Simulation summary

Crystal; Symmetry; Case; Theory; Remark; Result
Ba3ZrPbSnO9; Amm2, orthorhombic; -; GGA-PBEsol; -; calculated E_gap 0.73 eV
ordered Si0.5Sn0.5; C2/c, monoclinic; -; GGA-PBE; -; atomic volume 27.4 Å3/atom
anti-CdI2-type tantalum hemicarbide; -; (0001) plane strained biaxially by +1.2%; GGA-PBEsol; without LO-TO splitting; maximum zone-center phonon frequency (no LO-TO splitting) 650 cm⁻¹
Sn2CGe; P3m1, trigonal; -; GGA-PBEsol; -; "ρ 6.160 g/cm³; ⟨dNN⟩ 2.342 angstrom; lattice parameter along the a axis 3.905 angstrom; length of lattice vector c 13.15 angstrom; average distance from the Sn site to its first coordination shell 2.382 angstrom"